a single Cu adatom on Cu(111) with Pb in a quarter of its top layer by r2SCAN+rVV10 (remark: the added element's arrangement is assumed) → ΔE for adatom–surface atom exchange -0.607 eV